First-principles data

aqueous conversion of [Ni(NH3)3(OH)(H2O)2]⁺ (octahedral, triplet) to [Ni(NH3)3(OH)]⁺ (square planar, singlet), equation balanced using liquid H2O / ωB97M-V/SMD//B3LYP-D4 with no outer waters (remark: not checked against measurements) / ΔG⦵ at 25 °C 24.3 kJ mol⁻¹
copper dialuminide (CuAl₂) [I4/mcm, #140], free-standing 0.8 nm diameter [100] nanowire, Al₁₄Cu₇ per period, 21 atoms in total / r²SCAN / Fermi-level DOS per atom 0.320 states/(eV atom)
amorphous In-Ga-Zn-O (In:Ga:Zn = 3:1:2), O atom (neighbours Zn at 2.12 Å (which has 5 O), In at 2.14 Å (6 O), In at 2.23 Å (4 O), In at 2.25 Å (6 O); 3.32 Å from the defect) at an O vacancy (charge +1; the missing O was bonded to 2 In, 1 Ga and 1 Zn; nearest metals In at 1.7 Å, In at 1.9 Å, Ga at 2.2 Å, Zn at 3.0 Å and Ga at 3.4 Å) / r²SCAN (remark: not checked against measurements; a learned potential made the glass; it may ionize in a larger cell; this form is never the stable one in HSE06) / contact hyperfine parameter for O-17 -40.4 MHz / oxygen-17 principal hyperfine parameter A of smallest magnitude -31.7 MHz / principal ¹⁷O hyperfine coupling constant of intermediate magnitude -32.0 MHz / largest-magnitude principal value of the ¹⁷O hyperfine tensor -57.7 MHz
Si-doped t-Hf₀.₅Zr₀.₅O₂ (P42/nmc, 6.25% Si on cation sites), epitaxial constraint: polar phase (001), biaxial strain -2%, orientation of lowest energy for this phase, 1 SQS, Hf₁₅Zr₁₅Si₂O₆₄ / r2SCAN+rVV10 (remark: not checked against measurements; the tetragonal cell is distorted, and is tetragonal only on average) / tr(ε∞)/3 4.77
beta-Si3N4 [P63/m], Pt on Si's site, in its lowest form at each charge / r²SCAN (remark: not checked against measurements) / trap level Et − Ev (0/+1) 0.49 eV / pressure dependence of the (+1/0) level above EV, d(ET − EV)/dP -1 meV/GPa / d(EC − ET)/dp, +1/0 level 15 meV/GPa
a-InGaZnO₄ model prepared by cooling at 270 K/ps, In atom (bonded to 5 O at 2.08 to 2.29 Å), defect-free, melt-quenched sample 8 / HSE06 on r2SCAN geometries (remark: such values missed their lab check, which had only other elements; a learned potential made the glass) / ¹¹⁵In C_Q 82 MHz
an interstitial O2 molecule in amorphous In-Ga-Zn oxide (In:Ga:Zn = 1:3:6), at a site beside a void where it rests at charge 0 as a triplet O2 molecule, with O bonded to Zn at 2.43 Å, and O bonded to no metal / HSE06 (relaxed in HSE06) (remark: a learned potential made the glass; not checked against measurements, and a related check on crystals missed; one site in one model) / trap depth Ec − Et (-2/0) 0.65 eV / trap depth Ec − Et (-1/0) 0.96 eV / trap depth Ec − Et (-2/-1) 0.33 eV
transition state of the second step of aqueous silicon–nitrogen bond cleavage by HF₂⁻ in the silicon nitride model compound SiH(OH)₂–NHSiH₃, 3 further explicit waters, etchant at 1 mol/L, associative path; at this point: 2 H transfers / ωB97M-V/SMD//B3LYP-D4 / bond order (Wiberg) of the Si–N linkage to the departing fragment 0.59 / IAO atomic charge at the Si centre 1.62 e / leaving N atom charge (IAO) -1.09 e